We ran ωB97X-D3(BJ) on gaseous CuCl(NCMe)⁻ (doublet, rearranged, anion of: (acetonitrile)chlorocopper) and found that its Cu–Cl distance is 2.164 Å and its Cu–N distance is 2.720 Å.